Formula & Space group & Case & Theory & Largest spin moment on one atom [μB] \\
\hline
Mn$_{3}$Cd$_{2}$SSe$_{4}$ & R3m & on the lattice of Cd2Zn3SSe4 & HSE06 & 4.538 \\